Simulation summary

With PBEsol, we obtain for Ca₃Cd₂Cu₂As₄ [P3̄m1] (remark: without LO-TO splitting) a top zone-centre optical mode of 237 cm-1.
Calculations on YScB₄ [Immm] with SevenNet-0 (machine-learned potential) (remark: without LO-TO splitting) yield a top zone-centre optical mode of 684 cm-1.
Calculations on Rb2NaP [P63/mmc] (+1.5% biaxial strain in the (0001) plane, other dimensions held) with r2SCAN (remark: without LO-TO splitting) yield a top zone-centre optical mode of 175 cm-1.
With r2SCAN+D3(BJ), we obtain for ICl [Cmcm] (remark: without LO-TO splitting) a top zone-centre optical mode of 262 cm-1.
Calculations on BaIrSiO₆ [P312] with SevenNet-l3i5 (machine-learned potential) (remark: without LO-TO splitting) yield a top zone-centre optical mode of 698 cm-1.
Calculations on Mo₆PtCu [Pm3̄] with PBEsol (remark: without LO-TO splitting) yield a top zone-centre optical mode of 270 cm-1.
With HSE06, we obtain for Ba₂CuAuO₄ [C2/m] (remark: without LO-TO splitting) a top zone-centre optical mode of 636 cm-1.
Calculations on SrCuAsF [P4/nmm] ([100]–[001] shear strain: +3.38%) with PBEsol (remark: without LO-TO splitting) yield a top zone-centre optical mode of 290 cm-1.